ωB97X-D3(BJ) run on gaseous PH2(NMe2)⁺, doublet, cation of: (dimethylamino)phosphine finished: zero-point energy correction = 2.744 eV
ωB97X-D3(BJ) run on gaseous Zn(NHtBu), name: (tert-butylamido)zinc finished: zero-point energy correction = 3.740 eV
ωB97X-D3(BJ) run on gaseous AlS⁻, singlet, anion of: aluminium monosulfide finished: zero-point energy correction = 0.037 eV, vibrational wavenumber in the harmonic approximation = 602 cm⁻¹
ωB97X-D3(BJ) run on gaseous MgH(vinyl), name: hydrido(vinyl)magnesium finished: zero-point energy correction = 1.255 eV, harmonic wavenumber of the lowest-frequency vibration = 147 cm⁻¹, highest normal-mode frequency (harmonic) = 3157 cm⁻¹
ωB97X-D3(BJ) run on gaseous NCO⁺, triplet, cation of: the neutral radical of the isocyanato ligand finished: zero-point energy correction = 0.249 eV
ωB97X-D3(BJ) run on gaseous HfF4(NMe3), name: tetrafluoro(trimethylamine)hafnium finished: zero-point energy correction = 3.601 eV
ωB97X-D3(BJ) run on gaseous AlMeI, name: iodo(methyl)aluminium finished: zero-point energy correction = 0.984 eV, harmonic wavenumber of the lowest-frequency vibration = 64 cm⁻¹, highest normal-mode frequency (harmonic) = 3156 cm⁻¹
ωB97X-D3(BJ) run on gaseous SiCl3(NHtBu)⁻, doublet, anion of: (tert-butylamino)trichlorosilane finished: zero-point energy correction = 3.906 eV
ωB97X-D3(BJ) run on gaseous TaCl2(NMe2)⁻, doublet, anion of: dichloro(dimethylamido)tantalum (remark: a ground state's spin is unsure) finished: zero-point energy correction = 2.261 eV
ωB97X-D3(BJ) run on gaseous TiClBr⁻, quartet, anion of: bromochlorotitanium (remark: a ground state's spin is unsure; the ion may have a lower form) finished: zero-point energy correction = 0.037 eV
ωB97X-D3(BJ) run on gaseous BiBr⁺, doublet, cation of: bismuth monobromide finished: zero-point energy correction = 0.018 eV, vibrational wavenumber in the harmonic approximation = 294 cm⁻¹
ωB97X-D3(BJ) run on gaseous PtF4⁻, doublet, anion of: platinum tetrafluoride finished: zero-point energy correction = 0.219 eV, harmonic wavenumber of the lowest-frequency vibration = 203 cm⁻¹, highest normal-mode frequency (harmonic) = 628 cm⁻¹
ωB97X-D3(BJ) run on gaseous GaF3, name: gallium trifluoride finished: zero-point energy correction = 0.171 eV
ωB97X-D3(BJ) run on gaseous SiF3(OH)⁺, doublet, cation of: trifluoro(hydroxy)silane finished: zero-point energy correction = 0.586 eV, harmonic wavenumber of the lowest-frequency vibration = 98 cm⁻¹, highest normal-mode frequency (harmonic) = 3518 cm⁻¹
ωB97X-D3(BJ) run on gaseous WH2Cl2⁺, doublet, cation of: dichlorodihydridotungsten finished: zero-point energy correction = 0.445 eV, harmonic wavenumber of the lowest-frequency vibration = 97 cm⁻¹, highest normal-mode frequency (harmonic) = 2168 cm⁻¹
ωB97X-D3(BJ) run on gaseous SeBr3⁺, singlet, cation of: selenium tribromide finished: zero-point energy correction = 0.084 eV